First-principles data

[r²SCAN] tetragonal MnCo5Al4 in P4/mmm, No. 123: interband part of Im ε(ω) at a photon energy of 3 eV = 13, interband part of Im ε(ω) at a photon energy of 5 eV = 9.9
[r²SCAN] hexagonal Sc2Ir12Si7 in P-6, No. 174: interband part of Im ε(ω) at a photon energy of 0.5 eV = 41, interband part of Im ε(ω) at a photon energy of 0.75 eV = 32, interband part of Im ε(ω) at a photon energy of 1 eV = 26, interband part of Im ε(ω) at a photon energy of 1.25 eV = 31, interband part of Im ε(ω) at a photon energy of 1.5 eV = 33, interband part of Im ε(ω) at a photon energy of 2 eV = 24
[r²SCAN] Sr2Rh2CuGe3 in Amm2: interband part of Im ε(ω) at a photon energy of 0.5 eV = 31, interband part of Im ε(ω) at a photon energy of 0.75 eV = 25, interband part of Im ε(ω) at a photon energy of 1 eV = 21, interband part of Im ε(ω) at a photon energy of 1.25 eV = 23, interband part of Im ε(ω) at a photon energy of 1.5 eV = 23, interband part of Im ε(ω) at a photon energy of 2 eV = 15
[r2SCAN+rVV10] Y4Bi2N in I4/mmm: interband part of Im ε(ω) at a photon energy of 0.5 eV = 46, interband part of Im ε(ω) at a photon energy of 0.75 eV = 28, interband part of Im ε(ω) at a photon energy of 1 eV = 18, interband part of Im ε(ω) at a photon energy of 1.25 eV = 13, interband part of Im ε(ω) at a photon energy of 1.5 eV = 10, interband part of Im ε(ω) at a photon energy of 2 eV = 5.4
[r²SCAN] Ta4NbMn in P4/mmm: interband part of Im ε(ω) at a photon energy of 0.5 eV = 81, interband part of Im ε(ω) at a photon energy of 0.75 eV = 55, interband part of Im ε(ω) at a photon energy of 1 eV = 27, interband part of Im ε(ω) at a photon energy of 1.25 eV = 25, interband part of Im ε(ω) at a photon energy of 1.5 eV = 26, interband part of Im ε(ω) at a photon energy of 2 eV = 24
[r²SCAN] tetragonal Ca2ScPt4Si3 in P-4m2, No. 115: interband part of Im ε(ω) at a photon energy of 0.5 eV = 77, interband part of Im ε(ω) at a photon energy of 0.75 eV = 54, interband part of Im ε(ω) at a photon energy of 1 eV = 31, interband part of Im ε(ω) at a photon energy of 1.25 eV = 25, interband part of Im ε(ω) at a photon energy of 1.5 eV = 19, interband part of Im ε(ω) at a photon energy of 2 eV = 9.4
[r²SCAN] hexagonal La3Rh2IrSn3 in P-62m, No. 189: interband part of Im ε(ω) at a photon energy of 3 eV = 15, interband part of Im ε(ω) at a photon energy of 5 eV = 12
[r²SCAN] cubic LaNi4Au in F-43m, No. 216: interband part of Im ε(ω) at a photon energy of 3 eV = 8.4, interband part of Im ε(ω) at a photon energy of 5 eV = 10
[r2SCAN+rVV10] tetragonal Sr4Sb2N in I4/mmm, No. 139: interband part of Im ε(ω) at a photon energy of 0.5 eV = 17, interband part of Im ε(ω) at a photon energy of 0.75 eV = 8.1, interband part of Im ε(ω) at a photon energy of 1 eV = 4.9, interband part of Im ε(ω) at a photon energy of 1.25 eV = 3.0, interband part of Im ε(ω) at a photon energy of 1.5 eV = 0.65, interband part of Im ε(ω) at a photon energy of 2 eV = 0.61
[r²SCAN] tetragonal Zr3Rh2 in P4/mmm, No. 123: interband part of Im ε(ω) at a photon energy of 0.5 eV = 91, interband part of Im ε(ω) at a photon energy of 0.75 eV = 68, interband part of Im ε(ω) at a photon energy of 1 eV = 42, interband part of Im ε(ω) at a photon energy of 1.25 eV = 33, interband part of Im ε(ω) at a photon energy of 1.5 eV = 25, interband part of Im ε(ω) at a photon energy of 2 eV = 15
[r²SCAN] monoclinic Rh8Ir2Pt in C2/m, No. 12: interband part of Im ε(ω) at a photon energy of 0.5 eV = 177, interband part of Im ε(ω) at a photon energy of 0.75 eV = 82, interband part of Im ε(ω) at a photon energy of 1 eV = 60, interband part of Im ε(ω) at a photon energy of 1.25 eV = 52, interband part of Im ε(ω) at a photon energy of 1.5 eV = 46, interband part of Im ε(ω) at a photon energy of 2 eV = 32
[r²SCAN] orthorhombic ZrAu2Zn8 in Immm, No. 71: interband part of Im ε(ω) at a photon energy of 0.5 eV = 51, interband part of Im ε(ω) at a photon energy of 0.75 eV = 44, interband part of Im ε(ω) at a photon energy of 1 eV = 47, interband part of Im ε(ω) at a photon energy of 1.25 eV = 44, interband part of Im ε(ω) at a photon energy of 1.5 eV = 39, interband part of Im ε(ω) at a photon energy of 2 eV = 28
[r²SCAN] La6Pt13In4 in Im-3m: interband part of Im ε(ω) at a photon energy of 3 eV = 14, interband part of Im ε(ω) at a photon energy of 5 eV = 8.9
[r²SCAN] monoclinic Cu5Zn2Ga2 in C2/m, No. 12: interband part of Im ε(ω) at a photon energy of 3 eV = 12, interband part of Im ε(ω) at a photon energy of 5 eV = 6.3
[r²SCAN] cubic Y4Ga12Sn in Im-3m, No. 229: interband part of Im ε(ω) at a photon energy of 0.5 eV = 101, interband part of Im ε(ω) at a photon energy of 0.75 eV = 69, interband part of Im ε(ω) at a photon energy of 1 eV = 55, interband part of Im ε(ω) at a photon energy of 1.25 eV = 58, interband part of Im ε(ω) at a photon energy of 1.5 eV = 50, interband part of Im ε(ω) at a photon energy of 2 eV = 30
[r²SCAN] Ag8In2Ga in C2/m: interband part of Im ε(ω) at a photon energy of 0.5 eV = 92, interband part of Im ε(ω) at a photon energy of 0.75 eV = 50, interband part of Im ε(ω) at a photon energy of 1 eV = 30, interband part of Im ε(ω) at a photon energy of 1.25 eV = 19, interband part of Im ε(ω) at a photon energy of 1.5 eV = 15, interband part of Im ε(ω) at a photon energy of 2 eV = 12
[r²SCAN] HfZr3 in P63/mmc: interband part of Im ε(ω) at a photon energy of 0.5 eV = 29, interband part of Im ε(ω) at a photon energy of 0.75 eV = 54, interband part of Im ε(ω) at a photon energy of 1 eV = 42, interband part of Im ε(ω) at a photon energy of 1.25 eV = 37, interband part of Im ε(ω) at a photon energy of 1.5 eV = 35, interband part of Im ε(ω) at a photon energy of 2 eV = 29
[r²SCAN] tetragonal V3WMn2 in P4/mmm, No. 123: interband part of Im ε(ω) at a photon energy of 3 eV = 23, interband part of Im ε(ω) at a photon energy of 5 eV = 12
[r²SCAN] orthorhombic Y3MgPd3 in Cmcm, No. 63: interband part of Im ε(ω) at a photon energy of 0.5 eV = 87, interband part of Im ε(ω) at a photon energy of 0.75 eV = 57, interband part of Im ε(ω) at a photon energy of 1 eV = 40, interband part of Im ε(ω) at a photon energy of 1.25 eV = 28, interband part of Im ε(ω) at a photon energy of 1.5 eV = 20, interband part of Im ε(ω) at a photon energy of 2 eV = 12
[r²SCAN] monoclinic Y2IrSi in P21/m, No. 11: interband part of Im ε(ω) at a photon energy of 0.5 eV = 64, interband part of Im ε(ω) at a photon energy of 0.75 eV = 54, interband part of Im ε(ω) at a photon energy of 1 eV = 40, interband part of Im ε(ω) at a photon energy of 1.25 eV = 25, interband part of Im ε(ω) at a photon energy of 1.5 eV = 18, interband part of Im ε(ω) at a photon energy of 2 eV = 12
[r²SCAN] orthorhombic Li5Cu4P6 in Immm, No. 71: interband part of Im ε(ω) at a photon energy of 3 eV = 8.4, interband part of Im ε(ω) at a photon energy of 5 eV = 9.9
[r²SCAN] orthorhombic VRh4Pt in Cmmm, No. 65: interband part of Im ε(ω) at a photon energy of 0.5 eV = 146, interband part of Im ε(ω) at a photon energy of 0.75 eV = 117, interband part of Im ε(ω) at a photon energy of 1 eV = 87, interband part of Im ε(ω) at a photon energy of 1.25 eV = 89, interband part of Im ε(ω) at a photon energy of 1.5 eV = 72, interband part of Im ε(ω) at a photon energy of 2 eV = 43
[r²SCAN] monoclinic Y6As5P in C2/m, No. 12: interband part of Im ε(ω) at a photon energy of 3 eV = 9.4, interband part of Im ε(ω) at a photon energy of 5 eV = 9.2
[r²SCAN] Zr6RhGa2 in P-62m: interband part of Im ε(ω) at a photon energy of 0.5 eV = 65, interband part of Im ε(ω) at a photon energy of 0.75 eV = 38, interband part of Im ε(ω) at a photon energy of 1 eV = 29, interband part of Im ε(ω) at a photon energy of 1.25 eV = 20, interband part of Im ε(ω) at a photon energy of 1.5 eV = 22, interband part of Im ε(ω) at a photon energy of 2 eV = 21